compound	space group	case	theory	remark	result
ZnSiN2	P-6m2	-	PET-OMAD-S (machine-learned potential)	-	isotropic shear modulus μ (Hill approximation) 74.28 GPa; Hill-averaged Young's modulus 199.4 GPa; elastic constant C$_{11}$ 279.8 GPa; elastic constant C$_{12}$ 206.1 GPa; elastic constant C$_{13}$ 150.1 GPa; elastic constant C$_{33}$ 323.5 GPa
monoclinic ordered Ge$_{0.75}$Si$_{0.25}$O$_2$	P2	(001)-plane biaxial strain: +1%, cell clamped out of plane	PBE	doubtful	hole effective mass (harmonic mean over directions) 0.890 m_0
YCo4Si	P-6m2	-	MACE-MPA-0 (machine-learned potential)	-	atomic volume 14 A^3/atom
Si3C2Ge	I-4m2	-	PET-OMAD-S (machine-learned potential)	-	atomic volume 13 A^3/atom
tetragonal Fe$_7$Co$_4$Pt$_3$	P4/mmm	-	r2SCAN	doubtful: it includes the strain energy of another functional's geometry	formation energy -0.3 eV atom⁻¹
PbFCl-type ZrOS	-	(110)-plane biaxial strain: -3.6%, cell clamped out of plane	PBEsol	doubtful: the gap is so narrow that the bands may be inverted	CBM effective mass 0.36 m_0
Ge3Sn	C2/m	-	PBEsol	-	formation energy 0.1 eV atom⁻¹
monoclinic ordered Sn$_{0.25}$Ge$_{0.375}$Si$_{0.375}$	Pm	ε$_{biax}$ = -1.2% in the (001) plane	r2SCAN	-	strain energy 3.676 meV atom⁻¹; mean in-plane normal stress in the tension-positive convention -1.965 GPa